| formula | space group | theory | result | experiment |
|---|---|---|---|---|
| IrMo | Pmma, orthorhombic | DFT (r2SCAN) | mass density 16.24 g/cm3; energy relative to competing phases 9 meV per atom; E_coh per atom 6.71 eV/atom; total density of states (TDOS) at EF 0.55 per eV per atom | - |
| Cd5Pd2 | Ibam, orthorhombic | DFT (r2SCAN) | mass density 9.61 g/cm3; energy relative to competing phases 36 meV per atom; E_coh per atom 2.20 eV/atom; total density of states (TDOS) at EF 0.33 per eV per atom | - |
| Er3Si4Zn4 | C2/m, monoclinic | DFT (r2SCAN) | mass density 7.16 g/cm3; total density of states (TDOS) at EF 0.346 per eV per atom | - |
| B18Nb4Pt5V6 | P-3m1, trigonal | DFT (r2SCAN) | mass density 9.57 g/cm3; energy relative to competing phases 97 meV per atom; E_coh per atom 6.51 eV/atom; total density of states (TDOS) at EF 0.52 per eV per atom | - |
| BaK2Ni2O9Te | P6_3/mmc, hexagonal | r2SCAN+U | mass density 4.71 g/cm3; energy relative to competing phases 75 meV per atom | - |
| F36Na6Nb5Sb | P1, triclinic | optB86b-vdW | mass density 3.36 g/cm3; energy relative to competing phases 46 meV per atom | - |
| ClGaS | P-3m1, trigonal | optB86b-vdW | mass density 3.20 g/cm3; energy relative to competing phases 12 meV per atom | - |
| aluminum monophosphide | Pbam, orthorhombic | DFT (r2SCAN) | mass density 2.31 g/cm3; energy relative to competing phases 198 meV per atom; E_coh per atom 4.04 eV/atom | AlP (F-43m): cohesive energy 4.26 eV per atom (bulk 3D crystal); AlP (cubic, F-43m): density 2.4 g/cm³ (300 K) |
| BeGa2Se4 | Pmn2_1, orthorhombic | r2SCAN+rVV10 | mass density 4.93 g/cm3; energy relative to competing phases 6 meV per atom; E_coh per atom 3.73 eV/atom | - |
| Ni4PdTaTe2 | I4/mmm, tetragonal | DFT (r2SCAN) | mass density 9.09 g/cm3; E_coh per atom 4.67 eV/atom; total density of states (TDOS) at EF 0.521 per eV per atom | - |
| Na2Ni7O14 | R-3, rhombohedral | r2SCAN+U | mass density 4.25 g/cm3; energy relative to competing phases 68 meV per atom | - |
| AcB6 | Pm-3m, cubic | revTPSS | mass density 6.62 g/cm3; total density of states (TDOS) at EF 0.10 per eV per atom | - |